DFT results

According to r2SCAN+rVV10, the band of the O-H stretch of hydrogen-bonded OH bonded to Si (the 2nd highest in wavenumber of 3 such; one mode per cell) at the reacting site after the step O-SiMe3* + Sn(NMe2)4 → O-Sn(NMe2)3* + SiMe3(NMe2) (earlier: SiMe3(NMe2) binds at O-H and loses NMe2 as HNMe2) on low-cristobalite SiO2(101) (single-silanol coverage: 4.9 nm⁻²) (1.6 nm² cell) (remark: such values missed their lab check in r2SCAN+rVV10; the product may have lower forms; rough for a hydrogen-bonded group) has an anharmonicity-corrected wavenumber (Morse model) of 2924 cm^-1.
At the r2SCAN+rVV10 level, the band of the antisymmetric N-H stretch of weakly hydrogen-bonded NH2 bonded to Si (one mode per cell) at the reacting site after the step N-H* + N-HfCl3* → (N)2HfCl2* + HCl (earlier: HfCl4 binds at N-H and loses Cl as HCl) on β-Si3N4(0001) with 6.0 NH2/nm² and 6.0 NH/nm² (1.5 nm² cell) (remark: such values missed their lab check in r2SCAN+rVV10; the product may have lower forms; rough for a hydrogen-bonded group) shows an anharmonicity-corrected wavenumber (Morse model) of 3481 cm^-1.